Computed values

RPBE on rescaled r²SCAN geometries gives a F_i center in cubic Al (aluminum) (space group Fm-3m, #225) (p(HF) = p(H2) = 1 bar, assuming no compound formation) (remark: not checked against measurements) a log10 of the solubility in F atoms per host atom (100 °C) of -16.1, a log10 of the solubility in F atoms per host atom (400 °C) of -10.6 and a log10 of the solubility in F atoms per host atom (800 °C) of -8.0.
LAK on r²SCAN geometries gives an O atom (bonded to 2 In and 1 Ga at 1.80 to 2.24 Å) in In-Ga-Zn oxide (amorphous, 3:1:2 metal atomic ratio) (pristine structure from quench run 3) (remark: such values missed their lab check; a learned potential made the glass) a quadrupole coupling C_Q of ¹⁷O of 4.41 MHz.
r2SCAN meta-GGA gives the bcc Mo Σ19 (116)[1-10] symmetric tilt grain boundary containing Ni (most stable site, solute coverage of 1 atom per 0.61 nm²) a shortest Ni-Mo distance from the solute of 2.47 Å, a Bader charge of the Ni solute of -0.76 e and a Voronoi volume of the Ni solute of 13.6 Å³.
HSE06 on r²SCAN+rVV10 geometries predicts that a polar o-phase (Pca21) Hf0.5Zr0.5O2 (100) film with 6 layers of metal ions and vacuum on both sides (spontaneous polarization along c, Hf/Zr/Hf/Zr plane sequence, top and bottom surfaces each with 2 HF added per 26 Å²) (remark: not checked against measurements) has a surface energy (mean of both faces, relative to the crystal and free HF at 0 K) of -0.81 J/m2, an energy relative to the bulk monoclinic (P21/c) phase and free HF at 0 K of -147.5 meV per cation, an energy of the crystal that it was cut from relative to the bulk monoclinic (P21/c) phase of 66.5 meV per cation and an energy change from the bare film (per HF taken up, negative if favorable) of -1.795 eV.
r2SCAN meta-GGA gives N_O in amorphous In-Zn oxide (In:Zn = 1:3) (charge +1, as N bonded to an O, with O bonded to Zn at 1.97 Å, Zn at 2.03 Å, Zn at 2.13 Å, and N bonded to Zn at 2.00 Å, Zn at 2.03 Å, In at 2.13 Å) (remark: a learned potential made the glass) a O-N bond length of 1.553 Å, a highest harmonic wavenumber of the defect's atoms, with the host held of 716 cm-1, a Bader charge of that O of -0.92 e and a Bader charge of that N of -0.88 e.
B3LYP-D4/C-PCM gives the fourth transition state in the aqueous cleavage of the Si-N bond of SiF3-NHSiH3 (a cluster model of silicon nitride) by NH2O⁻ (3 further explicit waters, etchant at 1 mol/L, associative path; at this point: H transfer) a Si-N distance (bond to the leaving group) of 1.790 Å and a magnitude of the imaginary frequency of 855 cm-1.
r²SCAN-D4/SMD//B3LYP-D4 predicts that the aqueous cleavage of the Si-Ge bond of Si(GeH3)F2-GeH3 (a cluster model of SiGe) by F⁻ (3 further explicit waters, etchant at 1 mol/L, associative path) (remark: this method missed its lab check; no saddle was found, so a constrained structure stands in for it) has a Gibbs energy of the first transition state relative to the separated reactants (Si-F forms, 25 °C) of 30.8 kJ/mol.
HSE06 hybrid DFT predicts that an As_Ga center in rhombohedral ZnInGaO4 (indium gallium zinc oxide) (space group R3m, #160) (remark: this charge state isn't settled) has a distance from the As atom to its nearest neighbour, O (charge +2) of 1.75 Å, a displacement of the As atom from the lattice site (charge +2) of 0.01 Å, a distance from the As atom to its nearest neighbour, O (charge 0) of 1.98 Å and a displacement of the As atom from the lattice site (charge 0) of 0.04 Å.
HSE06 hybrid DFT gives an O vacancy near the interface of SiO2 on Si(110) (0.2 Å into the amorphous SiO2 from interface 1, at a site bonded to 2 Si) (remark: one site in one model; this method missed its lab check) an isotropic Si-29 hyperfine coupling of the atom with the most spin (charge state +1) of -238.5 MHz.
r²SCAN-D4/SMD//B3LYP-D4 gives Si nitride Si-N scission by HF (Si(NH2)2(OH)-N(SiH3)2 cluster, aqueous phase) (3 added explicit waters, c(etchant) = 1 mol/L, along the associative path) (remark: this method missed its lab check; the change with temperature is unreliable; probably overstates the barrier, as another protonated group would leave first; another path, with a much lower barrier, may be taken instead; ωB97M-V's Si-N barriers are far below those from measured etch rates) a log10 of the Eyring rate per bond in s⁻¹ (80 °C, 1 mol/L of etchant) of 3.0.
HSE06 hybrid DFT gives N_O with an additional F near the a-SiO2/a-InGaZnO4 interface, model 2 (in the amorphous InGaZnO4, 6.4 Å away from interface 1) (remark: one site in one model; its depth differs with its charge; not checked against measurements) a binding energy (positive if bound) relative to a free F atom (charge -1 before and after) of 2.22 eV and a binding energy (positive if bound) relative to a free F atom (Fermi level at the CBM of amorphous InGaZnO4) of 3.93 eV.
r²SCAN on r²SCAN+rVV10 geometries predicts that a Si atom (bonded to 3 Cl, and to N of the surface) of intact adsorbed Si2Cl6 on bare TiN(100) (coverage 0.86 per nm²) (remark: partly dissociated, with a bond stretched by over 18%) has a Bader charge of Si (ground state) of 1.51 e, a Bader charge of Si (with the core hole, counting its charge) of 1.16 e and an adsorbate's gain of Bader electrons with the core hole (which overstates the charge transfer) of 0.95.